When Mo₃Ir (P3m1) is calculated with GGA-PBEsol, the volume is 15 Å^3/atom. We ran r²SCAN on Sc2FeRu3C2P2 (Cm) (-1.6% biaxial strain in the (100) plane) and found that its unit-cell parameter a is 11.16 Å, its lattice constant b is 3.511 Å, its lattice constant c is 6.659 Å, its density is 6.809 g cm⁻³, its nearest-neighbor distance averaged over all atoms is 2.030 Å and its shortest Sc nearest-neighbour distance is 2.419 Å. We ran r²SCAN on PdGeS (Pca2₁) (remark: doubtful: the gap is so narrow that the bands may be inverted) and found that its m_e* is 0.15 m₀. We ran PBEsol+DMFT on Fe₄CoAs₄ (I4/m) and found that its maximum PM-phase persistent d-shell moment is 0.470 μ_B, its largest instantaneous d-shell moment m_inst is 1.804 μ_B and its quasiparticle mass renormalisation is 1.636. When Ag2ZnSiO4 (I-4) is calculated with BEEF-vdW, the orientationally averaged effective hole mass (harmonic average) is 2.332 m₀ and the median energy of optical transitions is 7.710 eV. When ordered HfSi₀.₅Ge₀.₅O₄ (I-4m2) is calculated with GGA-PBEsol, the elastic stiffness c33 is 474.7 GPa, the elastic stiffness c44 is 98.31 GPa, the Poisson's ratio (Voigt–Reuss–Hill average) is 0.306, the speed of sound (longitudinal, polycrystalline) is 7.014 km s⁻¹, the S-wave velocity of the polycrystalline material is 3.707 km s⁻¹ and the Debye characteristic temperature from elastic data is 553.0 K. We ran GGA-PBEsol on Rb₂AsSiH (P2₁/m) and found that its volume is 27 Å^3/atom. We ran MACE-MPA-0 (machine-learned potential) on Ag₂HgSiSSe₃ (Cm) and found that its Voigt–Reuss–Hill shear modulus is 8.13 GPa, its VRH Young's modulus is 22.65 GPa, its Poisson's ratio (Voigt–Reuss–Hill average) is 0.394, its speed of sound (longitudinal, polycrystalline) is 2.855 km s⁻¹, its S-wave velocity of the polycrystalline material is 1.195 km s⁻¹ and its Debye characteristic temperature from elastic data is 135.8 K.